{"compound": "Ni5Ti", "space_group": "Cmmm, #65", "method": "r²SCAN", "B_0 [GPa]": 217}
{"compound": "CuPd2Ni2", "space_group": "Cmcm, #63", "method": "MACE-MPA-0 (machine-learned potential)", "transverse elastic wave velocity in the polycrystal [km s⁻¹]": 2.466, "Debye temperature from elastic constants [K]": 349.9}
{"compound": "CoRh2W", "system": "(100) film, approximately 8 Å in thickness, {0001}-oriented with respect to the parent hexagonal axes", "method": "rev-vdW-DF2", "magnetization M [μ_B/atom]": 0.2}
{"compound": "IrTa", "space_group": "Pmma, #51", "system": "platinum on the tantalum site (site 2 of 2), 1 out of 12", "method": "PBEsol", "ΔE_sub [eV]": -0.1}
{"compound": "Al2Sc2YN5", "space_group": "C2/m, #12", "method": "LDA", "remark": "doubtful", "CBM effective mass [m0]": 0.37}
{"compound": "VHfO4(100) slab", "space_group": "C2/m, #12", "system": "12.1 Å thick film", "method": "TASK", "magnetization M [μ_B/atom]": 0.2}
{"compound": "RhRu", "space_group": "P-3m1, #164", "method": "HISS", "theoretical E_gap [eV]": 0.0}
{"compound": "ordered Ta0.5Nb0.5VN2", "space_group": "P-6m2, #187", "system": "hafnium on the tantalum site, 1 out of 4", "method": "r²SCAN", "mean density of states in a window of roughly ±0.4 eV centred on E_F [states/eV per atom]": 0.322}
{"compound": "Zr4HfCN4(010) slab", "space_group": "Imm2, #44", "system": "6.8 Å thick film", "method": "r2SCAN+SOC", "remark": "doubtful: it includes the strain energy of another functional's geometry", "surface energy σ [J m-2]": 1.6}
{"compound": "KNaTiF6", "space_group": "P312", "system": "neutral K interstitial, 27-atom cell", "method": "r²SCAN", "total spin magnetic moment of the cell [μ_B]": 1, "largest on-site spin moment [μ_B]": 0.270}
{"compound": "chalcopyrite silver gallium telluride", "system": "molybdenum on the silver site, 1 out of 8", "method": "PBEsol", "theoretical energy gap between occupied and unoccupied states [eV]": 0.000}
{"compound": "Ta2ZrC3", "space_group": "C2/c, #15", "system": "neutral hydrogen at an interstitial site, 36-site supercell, all Δμ = 0 relative to the elemental phases", "method": "r2SCAN+SOC", "remark": "doubtful: it includes the strain energy of another functional's geometry", "E_form [eV]": 1.7}
{"compound": "HgAu2GeS4", "space_group": "Pmn21, #31", "method": "HSE06", "theoretical E_gap [eV]": 1.7}
{"compound": "trirutile-type magnesium tantalate", "system": "cobalt on the magnesium site, 1 out of 4", "method": "LDA", "theoretical energy gap between occupied and unoccupied states [eV]": 0.000}
{"compound": "LaCuO3", "space_group": "R-3c", "system": "Ni substituting for Cu, 1 in 8", "method": "LDA", "mean density of states in a window of roughly ±0.4 eV centred on E_F [states/eV per atom]": 0.276}
{"compound": "RhIr2S8", "space_group": "P-1, #2", "method": "PET-MAD-S 1.6 (machine-learned potential)", "modulus of rigidity (Hill average) [GPa]": 72.94, "isotropic Young's modulus in the Voigt–Reuss–Hill (VRH) scheme [GPa]": 178.2, "highest zone-center phonon frequency of the computed cell [cm-1]": 426.8, "mixing energy relative to Ir3S8 and Rh3S8 in the R-3 structure [meV per atom]": 4.137, "ν_H": 0.221, "longitudinal acoustic velocity (polycrystalline average) [km s⁻¹]": 5.509}
{"compound": "Ga3Pb3Ge2SbO14", "space_group": "P321, #150", "method": "r²SCAN", "cell parameter a [Å]": 8.464, "lattice parameter c [Å]": 5.126}
{"compound": "ordered Sn0.5Ge0.5Te", "space_group": "Fdd2, #43", "method": "HSE06", "theoretical E_gap [eV]": 0.6}
{"compound": "In2Hf(010) slab", "space_group": "Cmmm, #65", "system": "13.5 Å thick film", "method": "HSE06", "theoretical E_gap [eV]": 0.0}
{"compound": "NiRhMg2Sb2(010) slab", "space_group": "Ibam, #72", "system": "6.2 Å thick film", "method": "r²SCAN", "mean density of states in a window of roughly ±0.2 eV centred on E_F [states/eV per atom]": 0.854}
{"compound": "Li12Ta3BiO16", "space_group": "R3m", "method": "MACE-MPA-0 (machine-learned potential)", "B_0 [GPa]": 95}
{"compound": "WYN3(010) slab", "space_group": "C2/m, #12", "system": "5.3 Å thick film", "method": "MS-PBEl", "E_vac − E_CBM [eV]": 4.3}
{"compound": "Au2ScMg(10-10) slab", "space_group": "P63/mmc, #194", "system": "11.8 Å thick film", "method": "PBEsol", "surface energy σ [J m-2]": 1.6}
{"compound": "ordered In0.5Ga0.5Se", "space_group": "R3m, #160", "system": "cadmium on the gallium site (site 1 of 2), 1 out of 8", "method": "r2SCAN+D3(BJ)", "cell parameter a [Å]": 3.922, "lattice parameter c [Å]": 48.74, "average distance from the dopant site to its 4 nearest neighbors [Å]": 2.605, "relative change in volume per atom [%]": 0.431}